DFT results

| Compound | Space group | Functional | Remark | Result |
|---|---|---|---|---|
| GaCu2Pd6 | Fmmm | r2SCAN | - | shear modulus of elasticity 53.4 GPa; Young modulus 145 GPa; Poisson's coefficient ν 0.36; mass density 11 g/cc; K 174 GPa; A^U 2.3 |
| VNb2Sr3O9 | P-3m1 | r2SCAN+U | - | Pugh's ductility index (B/G) 1.65; longitudinal speed of sound 7.20 km s⁻¹; v_t 4.17 km s⁻¹; average sound velocity 4.63 km s⁻¹; Debye temperature 589 K; κ_ph,min 1.6 W/(m·K) |
| Pt4RhTi | C2/m | r2SCAN | metallic, and in good metals electrons carry most of the heat | Pugh's ductility index (B/G) 2.52; longitudinal speed of sound 4.80 km s⁻¹; v_t 2.45 km s⁻¹; average sound velocity 2.74 km s⁻¹; Debye temperature 332 K; κ_ph,min 0.89 W/(m·K) |
| Au2ZrSc2 | P4/mbm | r2SCAN | - | hyperbolic bandwidth 0.00 eV; average interband contribution to Im(ε) in the 800–2500 nm range 49 |
| SnHfCa2N4 | P2/m | r2SCAN shifted to the HSE06 gap | - | RI at 589 nm (3° from the c axis) 2.62; n (λ = 589 nm, E nearly ⊥ bc) 2.83; refractive index at 589 nm for light polarized along b 2.89 |
| IrCa3Si3 | Cmcm | r2SCAN | - | theoretical electronic band gap E_g with SOC included 0.00 eV |
| Rb2GeCl5F | I4mm | r2SCAN+rVV10 | - | average net Bader charge per Rb atom 0.88 e; average net Bader charge per Ge atom 2.10 e; average net Bader charge per Cl atom -0.62 e; average net Bader charge per F atom -0.75 e |
| AlCdCuS3 | Cm | r2SCAN with spin–orbit coupling | - | valence-band spin splitting 2 meV; SOC-induced conduction-band spin splitting 0.00 meV |